Calculated properties

AlN(101̄0) passivated with one NH₂ group on every outermost Al and one H atom on every outermost N, band of the antisymmetric N-H stretch of weakly hydrogen-bonded NH2 bonded to Al and Mo (one mode per cell) at the reacting site after the step N-H* + MoO2Cl2 → N-MoO2Cl* + HCl, 0.9 nm² cell
functional: rev-vdW-DF2
remark: the product may have lower forms
harmonic vibrational wavenumber ν̃: 3356 cm-1

monoclinic HfO₂, C-on-O substitution next to a Sc-on-Hf substitution, charge +3, at a 3-fold site of O, C1 symmetry, local vibrational mode: the 3rd highest of 3
functional: HSE06 at r²SCAN's lattice
remark: its lab check passed, but had no case like this; may lie within the host's longitudinal optical band
ω_harm: 853 cm-1

AlAs, O-on-As substitution next to an interstitial H atom, charge 0, Cs symmetry, local vibrational mode: the 9th highest of 10 found about its light atoms, in a phonon gap
functional: DFT-r2SCAN
remark: its lab check passed, but had no case like this; further local modes may be missing
ω_harm: 238 cm-1
¹⁸O-labelled mode wavenumber in the harmonic approximation (label replacing the ¹⁶O of the defect): 236 cm-1

low-cristobalite SiO₂(101) (single-silanol coverage: 4.9 nm⁻²), band of the antisymmetric C-H stretch of CH3 bonded to N (the lower in wavenumber of 2 such; 2 modes per cell) at the reacting site after the step O-H* + SiMe2(NMe2)2 → O-SiMe(NMe2)2* + CH4, 1.6 nm² cell
functional: DFT-PBEsol
remark: such values missed their lab check in r2SCAN+rVV10; the product may have lower forms
intensity-weighted mean harmonic frequency: 2921 cm-1

Si(100)-(2×1) with the dangling bond of each dimer atom saturated by H, band of the symmetric C-H stretch of CH3 bonded to C (one mode per cell) at the reacting site after the step Si-H* + Si(nPr)(OMe)3 → Si-Si(nPr)(OMe)2* + MeOH, 1.2 nm² cell
functional: DFT-PBEsol
remark: the product may have lower forms
harmonic vibrational wavenumber ν̃: 2942 cm-1

monoclinic ZrO2 [P21/c], Cl on O's site next to N on O's site, charge +3, at a 3-fold site of O, C1 symmetry, local vibrational mode: the only one, mainly a stretch of O-N
functional: DFT-r2SCAN
remark: its lab check passed, but had no case like this
ω_harm: 1010 cm-1
harmonic vibrational frequency with the defect's ¹⁴N replaced by ¹⁵N: 991 cm-1
harmonic LVM frequency with one ¹⁶O located 1.38 Å from the defect N replaced by ¹⁸O: 985 cm-1

hydroxylated α-Al2O3(0001), with 15.3 bridging OH per nm², band of the O-H stretch of OH bonded to two Al (the lower in wavenumber of 2 such; one mode per cell) at the reacting site before the step O-H* + MoCl5 → O-MoCl4* + HCl, 1.4 nm² cell
functional: r²SCAN+rVV10
remark: such values missed their lab check in r2SCAN+rVV10
harmonic vibrational wavenumber ν̃: 3805 cm-1
band position with Morse anharmonic correction: 3618 cm-1
harmonic frequency with H replaced by D: 2768 cm-1

monoclinic Ga₂O₃, O interstitial, charge +1, at a 3-fold site of O, C1 symmetry, local vibrational mode: the only one, mainly a stretch of O-O
functional: DFT-r2SCAN
remark: its lab check passed, but had no case like this
ω_harm: 1153 cm-1
¹⁸O-labelled mode wavenumber in the harmonic approximation (label replacing the ¹⁶O of the defect): 1120 cm-1
harmonic vibrational frequency with one ¹⁶O atom 1.33 Å from the defect's O replaced by ¹⁸O: 1121 cm-1